DFT results

We ran r2SCAN+rVV10 on a surface Ru atom (bonded to 9 Ru, and to Al of the adsorbate; level with the adsorbate-free surface's top heavy atom) beside intact adsorbed AlEt3 on clean Ru(0001) (surface concentration Γ = 0.99 nm⁻²) (remark: partly dissociated, with a bond stretched by over 18%) and found that its shortest Ru–Ru bond is 2.55 Å, its largest bond length d(Ru–Ru) is 2.85 Å and its Ru(surface)-Al(adsorbate) bond distance is 2.51 Å.